Relaxed structures from a DFT study of these cases:
- Sn on Ga's site with added H near the interface of amorphous SiO2 on β-Ga2O3(-201)
- Sn on Ga's site near the interface of amorphous SiO2 on β-Ga2O3(-201)

They can include metastable forms and reference structures, such as a clean host or a free molecule. Learned potentials proposed many of the starting structures, and made any amorphous part.

A periodic cell (Ga60O156Si33), relaxed in r2SCAN:
249
Lattice="10.5862 0 0 0.3246 10.5813 0 0 0 27.0751" pbc="T T T"
Ga 4.088 6.849 0.312
Ga 7.983 0.601 0.377
Ga 10.256 2.892 0.655
Ga 1.75 4.769 0.693
O 9.777 1.106 0.829
O 3.505 5.172 0.834
O 5.815 7.186 0.899
O 8.038 9.402 0.896
O 8.954 6.536 1.045
O 1.425 3.027 1.108
O 2.061 0.33 1.214
Ga 6.365 8.85 1.339
O 10.751 8.888 1.262
O 6.93 1.651 1.408
O 3.021 8.012 1.383
O 4.109 2.385 1.477
O 6.285 4.481 1.455
O 5.124 10.124 1.522
O 9.057 3.866 1.57
O 0.822 5.987 1.683
Ga 4.549 4.096 2.216
Ga 0.146 0.082 2.283
Ga 5.309 1.22 2.347
Ga 7.432 3.245 2.312
Ga 6.575 6.11 2.326
Ga 9.024 8.469 2.277
Ga 2.468 2.101 2.408
Ga 1.465 7.555 2.435
Ga 3.518 9.616 2.425
Ga 9.679 5.468 2.539
O 7.195 8.002 2.978
O 0.781 1.532 3.308
O 1.699 9.324 3.332
O 9.519 10.06 3.265
O 2.969 3.688 3.395
O 7.941 5.312 3.447
O 5.065 5.687 3.378
O 10.033 7.292 3.411
O 3.479 0.751 3.461
O 5.774 2.879 3.457
O 6.364 0.098 3.637
O 8.527 2.276 3.651
O 10.71 4.378 3.719
O 4.538 8.543 3.674
O 2.314 6.542 3.783
Ga 8.029 0.607 4.185
Ga 10.219 2.685 4.208
Ga 1.831 4.827 4.227
Ga 4.039 6.879 4.268
Ga 6.195 9.045 4.274
Ga 1.532 9.434 5.235
Ga 3.403 0.943 5.308
Ga 5.586 3.086 5.267
Ga 7.759 5.231 5.297
Ga 9.92 7.336 5.285
O 1.017 7.779 5.845
O 5.085 1.412 5.875
O 7.275 3.556 5.864
O 9.455 5.658 5.871
O 3.21 9.845 5.851
O 0.042 0.048 6.016
O 6.564 6.436 5.999
O 8.712 8.53 5.983
O 7.883 0.726 6.06
O 2.237 2.143 6.075
O 10.08 2.818 6.073
O 4.426 4.271 6.064
O 1.658 4.925 6.086
O 3.834 7.048 6.106
O 6.009 9.176 6.093
Ga 6.096 0.362 7.122
Ga 0.678 1.566 7.096
Ga 8.294 2.47 7.091
Ga 2.866 3.692 7.084
Ga 10.485 4.561 7.101
Ga 5.041 5.809 7.091
Ga 2.061 6.688 7.082
Ga 7.196 7.928 7.106
Ga 4.218 8.808 7.135
Ga 9.384 10.049 7.055
O 9.497 1.231 8.102
O 1.085 3.32 8.145
O 3.256 5.429 8.092
O 0.525 6.089 8.123
O 5.441 7.555 8.092
O 2.659 8.217 8.116
O 7.62 9.687 8.085
O 4.848 10.367 8.117
O 6.747 1.889 8.164
O 8.94 3.974 8.153
O 1.688 0.492 8.348
O 3.887 2.641 8.339
O 6.096 4.739 8.302
O 8.244 6.813 8.273
O 10.4 8.954 8.26
Ga 3.369 0.975 8.925
Ga 5.563 3.095 8.909
Ga 7.773 5.158 8.942
Ga 9.924 7.28 8.851
Ga 1.49 9.392 8.911
Ga 3.091 5.557 9.94
Ga 9.359 1.372 9.966
Ga 0.941 3.435 10.014
Ga 5.303 7.635 9.967
Ga 7.473 9.796 9.963
O 4.799 5.939 10.421
O 7.013 8.09 10.392
O 9.16 10.285 10.437
O 0.456 1.767 10.584
O 2.62 3.899 10.575
O 4.157 8.876 10.64
O 9.809 7.292 10.692
O 1.281 9.447 10.744
O 5.969 0.343 10.795
O 3.27 1.193 10.779
O 5.463 3.204 10.805
O 7.605 5.181 10.792
O 2.006 6.784 10.754
O 10.363 4.56 10.936
O 8.238 2.474 10.981
Ga 6.575 1.916 11.703
Ga 0.463 6.188 11.686
Ga 10.136 9.189 11.704
Ga 4.62 10.373 11.743
Ga 5.777 4.963 11.751
Ga 7.988 7.186 11.759
Ga 2.663 8.342 11.796
Ga 1.474 0.709 11.889
Ga 3.598 2.844 11.909
Ga 8.765 4.105 11.951
O 6.329 6.55 12.511
O 8.652 8.673 12.611
O 2.963 10.041 12.64
O 10.436 0.164 12.72
O 4.245 4.399 12.817
O 0.755 7.845 12.842
O 4.969 1.502 12.87
O 2.029 2.308 12.895
O 1.462 5.169 12.983
O 9 5.875 12.953
O 3.733 7.308 12.992
O 6.99 3.734 13.129
O 7.531 0.948 13.19
O 9.732 3.013 13.321
O 5.532 9.403 13.322
Ga 9.276 1.25 13.493
Ga 3.151 5.715 13.528
Ga 0.891 3.543 13.656
Ga 6.014 0.279 13.815
Ga 5.603 7.611 13.842
Si 8.467 6.442 14.47
Si 0.56 7.847 14.463
O 7.301 7.486 14.659
Si 7.018 3.846 14.78
O 0.877 9.354 14.963
O 1.696 6.856 15.063
O 9.816 7.159 15.071
O 8.031 5.024 15.21
O 7.534 2.42 15.443
O 0.784 4.143 15.396
O 4.715 7.247 15.412
O 9.349 0.557 15.481
O 5.542 4.012 15.476
O 3.159 5.128 15.625
Si 1.521 5.466 15.903
Si 0.56 10.467 16.058
O 1.227 1.154 16.245
Si 8.102 1.246 16.37
O 3.32 2.766 16.419
Si 4.214 4.114 16.379
O 6.891 0.238 16.771
Si 4.787 8.022 16.768
O 3.888 9.406 16.837
O 6.327 8.44 17.153
Si 2.16 2.034 17.279
O 0.941 5.878 17.334
O 0.439 9.674 17.439
O 8.872 1.695 17.687
O 4.497 4.589 17.909
O 4.19 7.162 18.027
Si 6.744 9.745 17.977
O 3.016 1.082 18.242
O 8.027 4.115 18.152
O 1.295 2.975 18.283
Si 3.802 10.135 18.294
O 9.114 6.395 18.647
Si 10.739 6.259 18.692
Si 8.411 2.716 18.849
Si 4.842 5.917 18.809
O 6.446 6.143 18.812
O 5.374 10.165 18.795
Si 0.967 9.233 18.914
O 8 9.529 18.982
Si 7.866 5.451 19.067
O 2.558 9.458 19.116
O 0.709 7.674 19.19
O 7.051 2.154 19.533
Si 0.609 3.461 19.688
O 0.518 5.073 19.716
O 9.702 2.83 19.802
O 10.54 10.094 19.853
O 4.27 5.878 20.321
Si 8.989 9.781 20.261
O 7.882 4.949 20.608
Si 6.917 1.533 21.041
O 1.38 3.06 21.024
O 8.082 0.433 21.1
O 5.471 0.857 21.276
O 9.076 8.535 21.291
O 3.296 10.261 21.705
Si 4.369 5.576 21.929
Si 7.282 4.343 21.995
O 3.518 2.286 22.126
O 7.311 2.723 22.053
O 5.717 4.71 22.139
Si 4.108 0.803 22.152
Si 2.313 3.325 22.316
O 3.009 4.782 22.332
O 0.86 8.775 22.52
Si 9.798 8.646 22.754
Si 2.141 9.762 22.804
O 4.495 6.861 22.908
O 8.248 4.915 23.145
O 1.17 0.575 23.269
O 9.255 9.999 23.48
O 9.293 7.337 23.561
O 4.505 0.521 23.69
O 1.449 3.078 23.689
O 3.04 9.175 24.007
Si 8.248 6.207 24.122
O 6.708 6.62 24.244
Si 0.912 1.704 24.377
Si 5.202 7.177 24.371
O 5.518 8.763 24.6
Si 4.38 9.88 24.634
O 9.921 1.584 24.729
Si 8.981 0.232 24.883
O 8.705 5.782 25.593
O 4.262 6.696 25.577
O 7.666 0.722 25.651
O 1.678 1.409 25.786
O 9.903 9.678 25.892
O 4.069 10.435 26.121
O 10.801 7.22 26.297
O 1.78 9.368 26.318
Si 2.247 0.153 26.663
O 10.7 4.627 26.705
Si 0.352 8.769 26.688
Si 9.772 6.029 26.762
